Simulation summary

Calculations on HN(CH3)2 on the Al-terminated (100) surface of NiAl with rev-vdW-DF2 yield a shortest bond from adsorbate N to surface Al of 2.09 Å and a C-N bond length within the adsorbate of 1.49 Å.